| Compound | Theory | Remark | Migration barrier of the pair of substitutional Ta and a vacancy on Ru sites (along [-12-1-3]) [eV] | Migration barrier of the pair of substitutional Ta and a vacancy on Ru sites (in the plane, perpendicular to [-12-1-3]) [eV] |
|---|---|---|---|---|
| Ta diffusion along the (21-31) twin boundary in hcp Ru | DFT (PBEsol) | the same calculation in r2SCAN missed its lab check | 2.52 | 2.52 |